Compound & Symmetry & Theory & Remark & Result \\
\hline
At$_2$Zn & P4$_2$/nmc, #137 & GGA-PBEsol & - & hole mass (harmonic mean over directions) 0.865 m_e \\
CdO$_8$Zn$_3$ & R$\bar{3}$, #148 & r²SCAN & - & hole mass (harmonic mean over directions) 1.141 m_e; highest zone-centre vibration of the computed cell 873.4 cm⁻¹; energy of mixing from ZnO2 and CdO2 in the Pa-3 structure 19.46 meV/atom \\
Ge$_4$MgSSe$_4$ & R3m, #160 & rVV10 & - & hole mass (harmonic mean over directions) 0.451 m_e \\
lanthanum orthoantimonate (LaSbO$_4$) & I4$_1$/a, #88 & GGA-PBEsol & - & hole mass (harmonic mean over directions) 3.722 m_e; shear modulus (Hill average) 28.73 GPa; Young's modulus (Hill average) 79.86 GPa; elastic constant C11 197.1 GPa; elastic constant C12 119.8 GPa \\
HfS$_6$Sn$_2$ & R$\bar{3}$, #148 & vdW-DF & - & hole mass (harmonic mean over directions) 0.721 m_e; shear modulus (Hill average) 15.67 GPa; Young's modulus (Hill average) 39.22 GPa; elastic constant C11 99.13 GPa; elastic constant C12 29.08 GPa \\
GeO$_{12}$Se$_4$Si & P$\bar{1}$, #2 & r²SCAN & doubtful & hole mass (harmonic mean over directions) 3.501 m_e \\
CdHg$_2$S$_6$Zn$_3$ & Pmm2, #25 & PBEsol+D3(BJ) & - & hole mass (harmonic mean over directions) 0.220 m_e \\
AuClRb$_2$ & P4/mmm, #123 & GGA-PBEsol & - & hole mass (harmonic mean over directions) 0.364 m_e; shear modulus (Hill average) 10.74 GPa; Young's modulus (Hill average) 26.88 GPa; elastic constant C11 31.85 GPa; elastic constant C12 9.81 GPa \\
Al$_2$Cu$_2$SeTe$_3$ & C2, #5 & SOGGA & - & hole mass (harmonic mean over directions) 0.243 m_e \\
Ge$_6$S$_2$SeTe$_3$ & Cm, #8 & r²SCAN & doubtful: it relaxed to a cell whose proportions differ from the given one's by over 8% & hole mass (harmonic mean over directions) 0.336 m_e; shear modulus (Hill average) 16.20 GPa; Young's modulus (Hill average) 40.95 GPa; Poisson's ratio (Hill average) 0.264; longitudinal speed of sound in a polycrystal 3.106 km/s \\
Cs$_4$PbSb$_4$Sn$_3$ & P3m1, #156 & r²SCAN & - & hole mass (harmonic mean over directions) 0.245 m_e; highest zone-centre vibration of the computed cell 160.4 cm⁻¹; energy of mixing from CsSnSb and CsPbSb in the P3m1 structure 0.704 meV/atom \\
Rb$_4$SeTe & P4/mmm, #123 & r2SCAN+D4 & doubtful & hole mass (harmonic mean over directions) 2.688 m_e \\